Computed values

Formula & Case & Method & Remark & Result \\
\hline
SiO$_2$(101) surface in the α-cristobalite phase with a silanol number of 4.9 OH/nm² (single silanols) & etch step (*O)3SiF + HCl(g) + H2O(g) → (*O)2SiClF + *OH + H2O(g) (HCl breaking the Si-O back bond, with H2O as the proton's relay), A$_{cell}$ = 1.63 nm² & r2SCAN+rVV10 & this method missed its lab check on barriers; a higher saddle may lie on the way; a proton is already shared or passed in the adsorbed state & activation energy from the adsorbed state 1.87 eV \\
bare Si(100) in the buckled-dimer p(2×2) phase & reaction AlEt3 → AlEt2* + Et* (dissociative adsorption), A$_{cell}$ = 1.18 nm² & r2SCAN+rVV10 & this method missed its lab check on barriers; no saddle was found; the barrier from the intact adsorbed state is unknown & E$_{act}$, referenced to the start of the path 0.00 eV \\
Cl-terminated Ge(001)-(2×1) except at the reaction site & reaction GeH2(g) → GeH2* (addition to dangling bonds; the Ge atom bridges the two sites) at the two atoms of one dimer (bare Ge and bare Ge), in-plane supercell area 2.56 nm² & r2SCAN+rVV10 & this method missed its lab check on barriers; no saddle was found & ΔE‡ (from the start of the path) 0.00 eV \\